Calculated properties

According to GGA-PBEsol, MnTaMoIr [P42/mmc, #131] has a mass density of 14.68 g cm⁻³ and a ⟨dNN⟩ of 2.681 angstrom.

At the r²SCAN level, CsCrS2 [Immm, #71] shows a mass density of 3.333 g cm⁻³, a ⟨dNN⟩ of 2.596 angstrom, a lattice parameter along the a axis of 5.823 angstrom, a cell length b of 7.184 angstrom, a lattice constant c of 11.86 angstrom and a mean distance d_avg of the 4 nearest atoms from the Cr site of 2.267 angstrom.

At the GGA-PBEsol level, MoFeIrSn [R3m, #160] shows a mass density of 12.73 g cm⁻³, a ⟨dNN⟩ of 2.684 angstrom, a lattice parameter along the a axis of 4.400 angstrom, a lattice constant c of 10.79 angstrom and a mean distance d_avg of the 8 nearest atoms from the Sn site of 2.696 angstrom.

At the r²SCAN level, HfPdAgAl [F-43m, #216] shows a mass density of 10.31 g cm⁻³, a ⟨dNN⟩ of 2.800 angstrom, a lattice parameter along the a axis of 6.466 angstrom and a mean distance d_avg of the 8 nearest atoms from the Ag site of 2.800 angstrom.

According to r²SCAN, Sc2AsSb [P4/mmm, #123] has a mass density of 5.142 g cm⁻³, a ⟨dNN⟩ of 2.849 angstrom, a lattice parameter along the a axis of 4.029 angstrom, a lattice constant c of 5.703 angstrom and a min. NN distance for Sc of 2.849 angstrom.

At the GGA-PBEsol level, KNp2S6 [Immm, #71] shows a mass density of 5.739 g cm⁻³, a ⟨dNN⟩ of 2.480 angstrom, a lattice parameter along the a axis of 3.892 angstrom, a cell length b of 5.296 angstrom, a lattice constant c of 19.81 angstrom and a mean distance d_avg of the 4 nearest atoms from the S site of 2.707 angstrom.

At the r²SCAN level, Ba2RuAu [R3m, #160] shows a mass density of 6.090 g cm⁻³, a ⟨dNN⟩ of 2.979 angstrom, a lattice parameter along the a axis of 4.530 angstrom, a lattice constant c of 26.36 angstrom and a mean distance d_avg of the 3 nearest atoms from the Ru site of 2.615 angstrom.

According to GGA-PBEsol, Hf2Mn4Al3 [P-3m1, #164] (magnetic moments reversed on every other (11-20) plane) has a mass density of 8.756 g cm⁻³ and a ⟨dNN⟩ of 2.472 angstrom.